Computed values

Crystal  Symmetry  Theory  Result
Mg2ZnSTe2  Imm2  PBEsol+D3  volume per atom 27.1 Å³ per atom
IrCaNaH6  F-43m, #216  DFT-LDA  low-frequency dielectric constant 8.6